{"compound": "near-interface C_O plus F in an a-HfO2/a-In2O3 stack", "system": "depth in a-In2O3 = 2.3 Å, relative to interface 1", "method": "r2SCAN", "remark": "one site in one model; includes a wider rearrangement of the stack; a lower state of another sort isn't counted; an unsure charge correction; not checked against measurements", "binding energy E_b referenced to an isolated F atom, positive for a bound state, for the Fermi level at the valence band maximum of amorphous In2O3 [eV]": 3.13, "fluorine binding energy (positive when bound, relative to the free atom) for a midgap Fermi level in amorphous In2O3 [eV]": 3.69, "energy gain on capture of a free F atom (positive if bound), Fermi level at the a-In2O3 conduction band minimum [eV]": 4.26}
{"compound": "an O vacancy with added F near the interface of SiO2 on Si(001) (model 2)", "system": "0.8 Å into the Si from interface 1", "method": "HISS", "remark": "one site in one model; not checked against measurements", "E_bind (isolated F atom reference, E_F = E_VBM(Si), > 0 if bound) [eV]": 4.86, "binding energy relative to an isolated F atom with the Fermi level at Si midgap (positive = bound) [eV]": 4.16, "BE relative to gas-phase atomic F (E_C − E_F = 0 in Si, positive = favorable binding) [eV]": 4.24}
{"compound": "threefold-coordinated Ge defect (bonded to three Ge) to which F is added, near the interface of SiO2 on (001)-oriented Ge", "system": "d_int = 1.0 Å (in Ge, from interface #2)", "method": "HSE06", "remark": "one site in one model; the site was built around H, so may be tight; a lower structure may be missing; not checked against measurements", "binding energy of F relative to a free F atom (positive if bound), charge state 0 before and after binding [eV]": 4.38, "E_bind (isolated F atom reference, E_F = E_VBM(Ge), > 0 if bound) [eV]": 4.30, "binding energy relative to an isolated F atom with the Fermi level at Ge midgap (positive = bound) [eV]": 3.97, "BE relative to gas-phase atomic F (E_C − E_F = 0 in Ge, positive = favorable binding) [eV]": 3.64}
{"compound": "V_As–F complex near the interface of Al2O3 with Ga-terminated GaAs(001)", "system": "depth 1.7 Å in GaAs from interface 1, upper cation-terminated GaAs(001)/Al2O3 interface", "method": "r2SCAN", "remark": "one site in one model; includes a wider rearrangement of the stack; its depth differs with its charge; not checked against measurements", "binding energy of F relative to a free F atom (positive if bound), charge state -1 before and after binding [eV]": 4.73}
{"compound": "nitrogen dangling bond with three Ga neighbours plus an added F atom, near the interface of SiO2 grown on the polar faces of GaN", "system": "in the GaN, 1.1 Å away from interface 2 with SiO2, nitrogen face (000-1)", "method": "HSE06", "remark": "one site in one model; the site was built around H, so may be tight; a lower structure may be missing; the passivant doesn't stay bonded at the defect; the defect moves or rebonds away from this site; not checked against measurements", "binding energy of F relative to a free F atom (positive if bound), charge state -1 before and after binding [eV]": 1.32, "binding energy relative to an isolated F atom with the Fermi level at the conduction band minimum of GaN (positive = bound) [eV]": 2.29}
{"compound": "V_O–F complex near the m-HfO2(001)/a-SiO2 interface", "system": "depth in a-SiO2 = 2.0 Å, relative to interface 1", "method": "HISS", "remark": "one site in one model; a nearby site is lower; a lower state of another sort isn't counted; not checked against measurements", "binding energy (positive if bound) relative to a free F atom (Fermi level at the CBM of monoclinic HfO2) [eV]": 7.28}
{"compound": "an N vacancy with added F near the interface of h-BN on monolayer MoS2", "system": "1.8 Å into the h-BN from interface 1", "method": "HSE06+D3(BJ)", "remark": "one site in one model; includes a wider rearrangement of the stack; its depth differs with its charge; not checked against measurements", "energy to remove the bound F as a free atom, with E_F at the CBM of monolayer MoS2 [eV]": 5.27}
{"compound": "near-interface V_S–F defect in an a-HfO2/ML WS2 stack", "system": "defect depth 1.5 Å from interface 1, host monolayer WS2", "method": "HISS", "remark": "one site in one model; includes a wider rearrangement of the stack; its depth differs with its charge; not checked against measurements", "binding energy of F relative to a free F atom (positive if bound), charge state -2 before and after binding [eV]": 4.00, "energy to remove the bound F as a free atom, with E_F at the CBM of monolayer WS2 [eV]": 3.90}
{"compound": "O vacancy with added F near the interface of orthorhombic Hf0.5Zr0.5O2(100) on amorphous Al2O3", "system": "depth in a-Al2O3 = 0.0 Å, relative to interface 1", "method": "r2SCAN", "remark": "one site in one model; not checked against measurements", "binding energy of F relative to a free F atom (positive if bound), charge state +1 before and after binding [eV]": 6.88, "binding energy of F relative to a free F atom (positive if bound), charge state 0 before and after binding [eV]": 6.16, "binding energy of F relative to a free F atom (positive if bound), charge state -1 before and after binding [eV]": 6.16, "binding energy (positive if bound) relative to a free F atom (Fermi level at the CBM of orthorhombic Hf0.5Zr0.5O2) [eV]": 6.16}
{"compound": "•N≡Si2Ga dangling bond with an added F, near the interface of Si3N4 on polar-face Al0.25Ga0.75N", "system": "a-Si3N4, 1.4 Å from interface 1 on metal-polar Al0.25Ga0.75N(0001)", "method": "r2SCAN", "remark": "one site in one model; the site was built around H, so may be tight; a lower structure may be missing; the passivant doesn't stay bonded at the defect; the defect moves or rebonds away from this site; not checked against measurements", "binding energy of F relative to a free F atom (positive if bound), charge state -1 before and after binding [eV]": 2.19, "binding energy with respect to free atomic fluorine for a mid-gap Fermi level in Al0.25Ga0.75N (positive means favourable) [eV]": 2.19, "binding energy relative to an isolated F atom with the Fermi level at the conduction band minimum of Al0.25Ga0.75N (positive = bound) [eV]": 2.87}
{"compound": "V_O + F near the Al2SiO5/GaN(0001) interface", "system": "Ga-face (0001) GaN/a-Al2SiO5 interface 1, 0.8 Å into the Al2SiO5", "method": "r2SCAN", "remark": "one site in one model; a lower structure may be missing; not checked against measurements", "binding energy relative to an isolated F atom (positive if bound) with the Fermi level at the valence band maximum of GaN [eV]": 4.48, "binding energy with respect to free atomic fluorine for a mid-gap Fermi level in GaN (positive means favourable) [eV]": 5.66}
{"compound": "nitrogen dangling bond with three Ga neighbours plus an added F atom, near the interface of Si3N4 grown on the polar faces of GaN", "system": "in the GaN, 1.0 Å away from interface 2 with Si3N4, nitrogen face (000-1)", "method": "r2SCAN", "remark": "one site in one model; the site was built around H, so may be tight; a lower structure may be missing; the passivant doesn't stay bonded at the defect; the defect moves or rebonds away from this site; its depth differs with its charge; not checked against measurements", "binding energy of F relative to a free F atom (positive if bound), charge state -1 before and after binding [eV]": 2.78, "binding energy with respect to free atomic fluorine for a mid-gap Fermi level in GaN (positive means favourable) [eV]": 2.78, "binding energy relative to an isolated F atom with the Fermi level at the conduction band minimum of GaN (positive = bound) [eV]": 3.73}
{"compound": "an O vacancy with added F near the interface of amorphous HfO2 on amorphous InGaZn4O7", "system": "0.2 Å into the amorphous HfO2 from interface 1", "method": "HSE06", "remark": "one site in one model; the defect moves or rebonds away from this site; a lower structure may be missing; its depth differs with its charge; not checked against measurements", "binding energy E_b referenced to an isolated F atom, positive for a bound state, for the Fermi level at the valence band maximum of amorphous InGaZn4O7 [eV]": 1.49, "fluorine binding energy (positive when bound, relative to the free atom) for a midgap Fermi level in amorphous InGaZn4O7 [eV]": 2.73, "energy gain on capture of a free F atom (positive if bound), Fermi level at the a-InGaZn4O7 conduction band minimum [eV]": 3.96}
{"compound": "near-interface C_O plus F in an a-SiO2/a-InGaZnO4 stack", "system": "depth in a-InGaZnO4 = 5.4 Å, relative to interface 1", "method": "r2SCAN", "remark": "one site in one model; includes a wider rearrangement of the stack; a lower state of another sort isn't counted; an unsure charge correction; not checked against measurements", "binding energy E_b referenced to an isolated F atom, positive for a bound state, for the Fermi level at the valence band maximum of amorphous InGaZnO4 [eV]": 4.98, "fluorine binding energy (positive when bound, relative to the free atom) for a midgap Fermi level in amorphous InGaZnO4 [eV]": 5.73}
{"compound": "an O vacancy with added F near the interface of amorphous ZrO2 on amorphous SiO2", "system": "0.3 Å into the amorphous ZrO2 from interface 1", "method": "HISS", "remark": "one site in one model; not checked against measurements", "binding energy of F relative to a free F atom (positive if bound), charge state +1 before and after binding [eV]": 7.12, "binding energy of F relative to a free F atom (positive if bound), charge state 0 before and after binding [eV]": 4.94, "energy gain on capture of a free F atom (positive if bound), Fermi level at the a-ZrO2 conduction band minimum [eV]": 5.17}
{"compound": "regular Si–Si bond with a single additional F atom, near the SiO2/unstrained Si0.25Ge0.75(001) interface", "system": "0.7 Å from interface 2 on the Si0.25Ge0.75 side", "method": "r2SCAN", "remark": "one site in one model; the passivant doesn't stay bonded at the defect; the defect moves or rebonds away from this site; not checked against measurements", "binding energy relative to an isolated F atom (positive if bound) with the Fermi level at the valence band maximum of Si0.25Ge0.75 [eV]": 4.14, "binding energy with respect to free atomic fluorine for a mid-gap Fermi level in Si0.25Ge0.75 (positive means favourable) [eV]": 4.38, "binding energy relative to an isolated F atom with the Fermi level at the conduction band minimum of Si0.25Ge0.75 (positive = bound) [eV]": 4.62}